Computed values

Compound; Symmetry; System; Functional; Remark; Result
m-HfO₂; -; Sn-O pair (Sn_Hf–Oᵢ), charge 0, at a 3-fold site of O, C1 symmetry, local vibrational mode: the only one, mainly a stretch of O-O; RPBE at r²SCAN's lattice; its lab check passed, but had no case like this; harmonic wavenumber 864 cm-1
amorphous Al₂O₃ surface carrying 7.2 × 10¹⁴ OH/cm²; -; "band of the bend of OH bonded to two Al (the 5th highest in wavenumber of 6 such; one mode per cell), supercell cross-section 1.1 nm²"; r²SCAN+rVV10; "such values missed their lab check in r2SCAN+rVV10; one small patch, and a learned potential made the glass"; "harmonic wavenumber 875 cm-1; harmonic wavenumber with D in place of H 691 cm-1"
α-cristobalite SiO2(101) with 4.9 single silanols per nm²; -; "band of the antisymmetric deformation of CH3 bonded to N (mixed with the antisymmetric deformation of CH3 bonded to C; scissor of CH2 bonded to C and N; 7 modes per cell) at the reacting site after the step O-H* + Hf(NEtMe)4 → O-Hf(NEtMe)3* + HNEtMe, 1.6 nm² cell"; r²SCAN+rVV10; "such values missed their lab check in r2SCAN+rVV10; the product may have lower forms"; "harmonic wavenumber (intensity-weighted mean) 1482 cm-1; harmonic wavenumber with D in place of H 1068 cm-1"
β-Si₃N₄(0001) covered with NH₂ (6.0 nm⁻²) and NH (6.0 nm⁻²); -; "band of the rock of NH2 bonded to Si (mixed with the bend of NH bonded to two Si; 7 modes per cell) at the reacting site before the step N-MoF5* + NH3 → N-MoF4(NH2)* + HF (earlier: MoF6 binds at N-H and loses F as HF; one surface proton had also moved), supercell cross-section 1.5 nm²"; DFT-PBEsol; "such values missed their lab check in r2SCAN+rVV10; less sure, as it couples to atoms that were held"; harmonic wavenumber (intensity-weighted mean) 836 cm-1
m-ZrO₂; -; H-O pair (Hᵢ–Oᵢ), charge -1, C1 symmetry, local vibrational mode: the 3rd highest of 3, a bend or wag of H across its bond to O; HSE06 at r²SCAN's lattice; may lie within the host's longitudinal optical band; harmonic wavenumber 866 cm-1
diamond (C); -; C-C pair (Cᵢ–Cᵢ), charge +1, C2h symmetry, local vibrational mode: the 4th highest of 5 found about its light atoms; DFT-r2SCAN; the defect has a further local mode, which wasn't calculated; "harmonic wavenumber 1591 cm-1; harmonic wavenumber (¹³C in place of ¹²C at both of the defect's C) 1580 cm-1"
silicon (100)-(2×1) surface with one OH group and one hydrogen atom per dimer and the groups lined up on one side of the row; -; band of the bend of OH bonded to Si (one mode per cell) at the reacting site after the step O-H* + HfCl4 → O-HfCl3* + HCl, supercell cross-section 1.2 nm²; DFT-PBEsol; the product may have lower forms; harmonic wavenumber 835 cm-1
Ge(100)-(2×1), with one OH and one H on each dimer, and every OH on the same side of the row; -; "band of the antisymmetric deformation of CH3 bonded to C (mixed with the scissor of CH2 bonded to C and N; 6 modes per cell) at the reacting site after the step O-H* + Hf(NEtMe)4 → O-Hf(NEtMe)3* + HNEtMe, 1.3 nm² cell"; rev-vdW-DF2; the product may have lower forms; harmonic wavenumber (intensity-weighted mean) 1431 cm-1
gaseous C2N2⁻; -; doublet, anion of: cyanogen; ωB97X-D3(BJ); -; "harmonic wavenumber (mode 1 of 6 in ascending order) 155 cm-1; harmonic wavenumber (mode 2 of 6 in ascending order) 249 cm-1; harmonic wavenumber (mode 3 of 6 in ascending order) 279 cm-1; harmonic wavenumber (mode 4 of 6 in ascending order) 843 cm-1; harmonic wavenumber (mode 5 of 6 in ascending order) 1900 cm-1; harmonic wavenumber (mode 6 of 6 in ascending order) 2174 cm-1"
wurtzite ZnO; -; N-vacancy pair (N_O–v_O), charge -1, Cs symmetry, local vibrational mode: the highest of 3; PBEsol at r²SCAN's lattice; its lab check passed, but had no case like this; harmonic wavenumber 620 cm-1
4H-SiC; P6₃mc, #186; P-N pair (P_Si–Nᵢ), 4H polytype, charge 0, Cs symmetry, local vibrational mode: the 2nd highest of 3; RPBE at r²SCAN's lattice; may lie within the host's longitudinal optical band; harmonic wavenumber 983 cm-1
zinc-blende Si₀.₅Ge₀.₅; -; H-O pair (Hᵢ–Oᵢ), an ordered alloy, charge -1, Cs symmetry, local vibrational mode: the 2nd highest of 8, shared by the defect's O and H; HSE06 at r²SCAN's lattice; -; harmonic wavenumber (64-site cell, one k-point) 956 cm-1
hexagonal GaN; -; Al-F pair (Al_Ga–Fᵢ), charge +1, Cs symmetry, local vibrational mode: the 5th highest of 7, in a phonon gap; DFT-r2SCAN; its lab check passed, but had no case like this; harmonic wavenumber 457 cm-1
gaseous InF3⁻; -; doublet, anion of: indium trifluoride; ωB97X-D3(BJ); -; "harmonic wavenumber (mode 1 of 6 in ascending order) 131 cm-1; harmonic wavenumber (mode 2 of 6 in ascending order) 134 cm-1; harmonic wavenumber (mode 3 of 6 in ascending order) 163 cm-1; harmonic wavenumber (mode 4 of 6 in ascending order) 482 cm-1; harmonic wavenumber (mode 5 of 6 in ascending order) 483 cm-1; harmonic wavenumber (mode 6 of 6 in ascending order) 490 cm-1"
clean Ru(0001); -; band of the scissor of NH2 bonded to two Ru (one mode per cell) at the reacting site after the step NH3 → NH2* + H* (NH3 dissociates at a bond to H), supercell cross-section 1.0 nm²; DFT-PBEsol; "such values missed their lab check in r2SCAN+rVV10; the product may have lower forms"; harmonic wavenumber 1474 cm-1
zinc-blende BAs; -; H-H pair (Hᵢ–Hᵢ), charge 0, C3v symmetry, local vibrational mode: the 2nd highest of 6, mainly a stretch of As-H; PBEsol at r²SCAN's lattice; the cell may be too small; harmonic wavenumber (64-site cell, one k-point) 1987 cm-1
clean Si0.25Ge0.75(001)-2×1; -; band of the umbrella of SiH3 bonded to Si (one mode per cell) at the reacting site after the step Si2H6(g) → Si2H5* + H* (at the two atoms of one dimer (bare Si and bare Si)), 2.5 nm² cell; r²SCAN+rVV10; the product may have lower forms; "harmonic wavenumber 829 cm-1; harmonic wavenumber with D in place of H 622 cm-1"
gaseous NClBr⁻; -; triplet, in loosely held pieces, anion of: bromochloronitrogen; ωB97X-D3(BJ); -; "harmonic wavenumber (mode 1 of 4 in ascending order) 92 cm-1; harmonic wavenumber (mode 2 of 4 in ascending order) 98 cm-1; harmonic wavenumber (mode 3 of 4 in ascending order) 100 cm-1; harmonic wavenumber (mode 4 of 4 in ascending order) 890 cm-1"
AlN(101̄0) passivated with one NH₂ group on every outermost Al and one H atom on every outermost N; -; "band of the bend of NH bonded to three Al (the lower in wavenumber of 2 such; one mode per cell) at the reacting site before the step N-H* + MoO2Cl2 → N-MoO2Cl* + HCl, supercell cross-section 0.9 nm²"; DFT-PBEsol; -; harmonic wavenumber 939 cm-1
monoclinic Ga₂O₃; -; N-vacancy pair (N_O–v_Ga), charge +3, at a 4-fold site of Ga and a 3-fold site of O, C1 but nearly Cs symmetry, local vibrational mode: the 3rd highest of 3, mostly of atoms other than the defect's N; RPBE at r²SCAN's lattice; "its lab check passed, but had no case like this; the defect's name may not fit its relaxed structure"; harmonic wavenumber 885 cm-1